First-principles data

## Mg2PtAg2Pd [No. 6]
SCAN+rVV10 results
remark: doubtful: it includes the strain energy of another functional's geometry
ΔE_mix vs. Cmmm Mg2PtPd3 and Cmmm Mg2PtAg3: -18.34 meV atom⁻¹

## Mg4Pt2AgPd5 [C2/m]
hybrid DFT (HSE06) results
remark: doubtful: it includes the strain energy of another functional's geometry
ΔE_mix vs. Cmmm Mg2PtPd3 and Cmmm Mg2PtAg3: -14.04 meV atom⁻¹